DFT results

the gas-phase reaction CoCp(CO) + Si(OH)(NH2)3 → CoH(OSi(NH2)3)Cp(CO) (second reactant: a molecular model of a silanol on nitride; surface modeled: silicon nitride) was studied in PBE0-D3(BJ)//ωB97X-D3(BJ) (remark: not checked against measurements), where its 298 K reaction enthalpy equals 51.1 kJ mol⁻¹.

Within r2SCAN-D4//PBE0-D3(BJ), the gas-phase reaction Ru(Me-amd)2(CO)2 → Ru(Me-amd)(CO)2 + Me-amd (Me-amd: N,N'-dimethylacetamidinate) (remark: not checked against measurements) is found to have a ΔH_298K of reaction of 289.6 kJ mol⁻¹.